Simulation summary

1. AgAuSrSnCl6 [R3]: PBEsol (remark: doubtful: the cell and its end members may not have kept one structure) energy of mixing ΔE$_{mix}$ (reference states: Ag$_2$SrSnCl$_6$ and Au$_2$SrSnCl$_6$, both in space group R3) 1.441 meV/atom